H-phase Ti₂AlC, dilute limit of As doping | r²SCAN (remark: it replaces Al; with a chemical potential of -0.83 eV for the replaced atom) | solution enthalpy referenced to the pure solute element: -1.76 eV
HfO2 in Pca21, vacancy of Hf next to a vacancy of O | PBE0 (remark: v_Hf(-4) may not be converged; v_Hf can rearrange into a lower defect) | binding energy E_b (isolated defects minus complex) for (V_Hf-V_O)²⁻ from V_Hf⁴⁻ + V_O²⁺: 3.24 eV | binding energy E_b (isolated defects minus complex) for (V_Hf-V_O)³⁻ from V_Hf⁴⁻ + V_O⁺: 1.83 eV
fluorite calcium fluoride, Cu interstitial defect, at the chemical potential limit most favorable to the defect | r²SCAN with HSE06 band edges | midgap formation energy: 2.85 eV
trigonal GeAs₄Se₇ (0001) in P3̄m1, terminated by Se over As, Se and Ge and, on the other side, terminated by Se over As, Se and As | r²SCAN+rVV10 | γ_avg: 0.17 J/m2 | energy per unit area to cleave the crystal: 21.5 meV Å⁻² | azimuthally averaged mean surface stress (tensile > 0): 0.2 N/m
alpha-quartz germanium oxide in P3₁21, S dopant on an O site, at the chemical potential limit most favorable to the defect | r²SCAN with HSE06 band edges (remark: further charges may be stable) | midgap formation energy: 0.80 eV
rhombohedral Cu₃VTe₃Se (0001) in R3m, terminated by V over 3 Te, from the bulk band edges | HSE06 | E_vac − E_CBM: 3.0 eV
GaCrNbO6 in P42nm, (110) surface, ending in 3 O over Ga2Cr2Nb2O6, from the bulk band edges | HSE06 | IP: 7.6 eV
orthorhombic Ti₃SiO (001) in Cmcm, terminated by TiSi over Ti | r²SCAN | work function φ: 4.0 eV